| Formula | System | Functional | Remark | Initial-state Zn 1s binding energy relative to the average for zinc in the defect-free film [eV] | ΔE_B(Zn 1s, initial state) with respect to the same site in the defect-free cell [eV] |
|---|---|---|---|---|---|
| amorphous InGaZnO4 (cooled at 3 K/ps) | Zn atom (bonded to 4 O; 3.95 Å from the defect) at an O vacancy (charge 0; the missing O was bonded to 1 In, 1 Ga and 1 Zn; nearest metals Ga at 1.5 Å, Zn at 1.8 Å, In at 1.8 Å, In at 3.4 Å and Zn at 3.4 Å) | r²SCAN | not checked against measurements; a learned potential made the glass; with the core hole its sign may differ | 0.08 | -0.06 |